Computed values

Crystal, Symmetry, Functional, Result
PdN6O14, P21/c, r2SCAN+rVV10, calculated electronic band gap 0.85 eV
Y₂O₂(SeO₃), P2₁/c, DFT-r2SCAN, cell volume per atom 16.1 Å³ per atom
Cd₄TeSe₃, Pmm2, HSE06+D3, cell volume per atom 29.1 Å³ per atom
diamond-cubic Ge, Fd-3m, HSEsol, net magnetization 0.00 μ_B/atom
LaPdIn5, P4/mmm, DFT-r2SCAN, formation enthalpy -0.56 eV atom⁻¹
Ba₆ZrS₈(110) slab, Fm-3m, r2SCAN+rVV10, E_surf 0.81 J/m^2
In₃AlO₆(21-34) slab, R-3, DFT-r2SCAN, ionization energy 5.56 eV
Mn₃Fe₉Co(01-1) slab, P1, DFT-r2SCAN, E_surf 2.51 J/m^2